HSE06+SOC run on As₂SeS₂ (space group R3̄m), positive charge carriers (holes) finished: thermoelectric power (TEP) at 300 K with doping of 1e+18 per cubic centimetre = 604 μV K⁻¹, thermoelectric power (TEP) at 300 K with doping of 1e+19 per cubic centimetre = 407 μV K⁻¹, thermoelectric power (TEP) at 300 K with doping of 1e+20 per cubic centimetre = 217 μV K⁻¹, thermoelectric power (TEP) at 300 K with doping of 1e+21 per cubic centimetre = 83 μV K⁻¹